1. tetragonal BaCu₂InSn (space group I-4m2): r²SCAN ρ(300 K) 22.1 uOhm cm
2. Ta2SiB (space group P63/mmc), on the lattice of Ta2GaB: PBEsol ρ(300 K) 13.8 uOhm cm
3. rock-salt NbC (space group Fm-3m): PBEsol ρ(300 K) 18.0 uOhm cm; vs observed: resistivity = 19 μΩ cm
4. trigonal MgCuInSn (space group P3m1): PBEsol ρ(300 K) 13.4 uOhm cm
5. tetragonal HfRhCuSi₂ (space group I-4m2): r²SCAN ρ(300 K) 29.4 uOhm cm
6. cubic MgScCuSn (space group F-43m), using the MgScPdSn cell parameters: r²SCAN ρ(300 K) 34.5 uOhm cm
7. rhombohedral SrPtGe₂ (space group R-3m): PBEsol ρ(300 K) 22.6 uOhm cm
8. tetragonal ScAu₅Si (space group P4/mmm): PBEsol ρ(300 K) 16.8 uOhm cm
9. monoclinic V₂NbC₂ (space group C2/c): PBEsol ρ(300 K) 23.1 uOhm cm
10. cubic Zr₃Ga (space group Pm-3n), using the Ti₃Ga cell parameters: PBEsol ρ(300 K) 46.2 uOhm cm
11. tetragonal Mg₃Si₂ (space group P4/mbm): PBEsol ρ(300 K) 11.3 uOhm cm
12. tetragonal Au₂InZn₃ (space group P-4m2), using the Au₂InAl₃ cell parameters: PBEsol ρ(300 K) 11.2 uOhm cm
13. hexagonal Zr₃Cu₂AuAl₃ (space group P-62m): r²SCAN (remark: doubtful) ρ(300 K) 125.9 uOhm cm
14. monoclinic Mg₂ScPd₂ (space group C2/m): PBEsol ρ(300 K) 17.3 uOhm cm
15. cubic MgIrAgAl (space group F-43m), using the MgIrRhAl cell parameters: PBEsol ρ(300 K) 4.2 uOhm cm
16. orthorhombic La₂PtGe (space group Amm2): PBEsol ρ(300 K) 62.5 uOhm cm
17. cubic HfPdAgAl (space group F-43m), using the HfPdAgIn cell parameters: PBEsol ρ(300 K) 53.3 uOhm cm
18. TiMoRh3Co3 (space group P-4m2): PBEsol ρ(300 K) 13.1 uOhm cm
19. Ta4W2Ti3 (space group P-3m1): PBEsol ρ(300 K) 41.9 uOhm cm
20. tetragonal MgScHf (space group I4mm): PBEsol ρ(300 K) 37.0 uOhm cm
21. MgNbPt2 (space group P4/mmm): PBEsol ρ(300 K) 9.2 uOhm cm
22. tetragonal CaRuIrSi₂ (space group I-4m2): PBEsol ρ(300 K) 23.4 uOhm cm
23. hexagonal YCuAs (space group P-6m2): r²SCAN ρ(300 K) 42.8 uOhm cm
24. trigonal Ga₃AlN₃P (space group P3m1): r²SCAN (remark: doubtful) ρ(300 K) 34.1 uOhm cm
25. cubic Rh₃Sn (space group Pm-3m), using the Ni₃Sn cell parameters: r²SCAN ρ(300 K) 8.4 uOhm cm
26. trigonal LaScPd₂Ga₂ (space group P-3m1): r²SCAN ρ(300 K) 51.0 uOhm cm
27. cubic MgRh₂Si (space group Fm-3m): PBEsol ρ(300 K) 6.6 uOhm cm
28. rhombohedral CdSnTe₂ (space group R-3m), using the MgSnTe₂ cell parameters: r²SCAN ρ(300 K) 107.8 uOhm cm
29. tetragonal YNiSi (space group P4/nmm): PBEsol ρ(300 K) 66.2 uOhm cm
30. tetragonal SrAlSi (space group I4₁md), using the SrGaSi cell parameters: r²SCAN ρ(300 K) 70.1 uOhm cm
31. BaSrPtSi (space group R3m), on the lattice of BaSrPtGe: PBEsol ρ(300 K) 59.4 uOhm cm
32. Ru2IrNi2Al5 (space group P4mm), +3% uniaxial strain along [100]: r²SCAN ρ(300 K) 12.7 uOhm cm